Compound & Space group & Theory & Result \\
\hline
triclinic CaZrGeO$_5$ & P$\bar{1}$, no. 2 & DFT-r2SCAN & effective mass of electrons at an angle of 11° to the crystallographic b axis 0.48 m0; electron effective mass at 20° from c* 0.56 m0; effective electron mass at 34° to the a direction 0.79 m0 \\
Ba2Ac2S5 & Cmce & r2SCAN+rVV10 & electron mass parallel to the c-axis 0.56 m0; electron effective mass m$_e$* along the b direction 0.73 m0; electron effective mass along a 3.7 m0 \\